First-principles data

DFT-r2SCAN gives CdAl4As4Se (Cm) a direction-averaged hole mass mh (harmonic mean) of 0.315 m_e and a median photon energy hν for optical transitions of 4.929 eV.
vdW-DF-cx gives Zn6S2TeSe3 (P1) a direction-averaged hole mass mh (harmonic mean) of 0.297 m_e.
DFT-HSE06 gives CdSiAsP (I2_12_12_1) a direction-averaged hole mass mh (harmonic mean) of 0.246 m_e.
rVV10 gives a freestanding sheet of CaPS3 (R-3) (layer number N = 1) a direction-averaged hole mass mh (harmonic mean) of 2.033 m_e.